Computed values

Within PET-OMat-S (machine-learned potential), wurtzite ZnS (+2% (10-10) biaxial strain) is found to have a strain-induced change in total energy of 6.449 meV/atom and an average in-plane stress (σxx + σyy)/2 (tensile > 0) of 2.487 GPa.
Within DFT-PBE, GeNi2O4 (I-42m) is found to have a net magnetic moment μ of 0.57 Bohr magnetons per atom.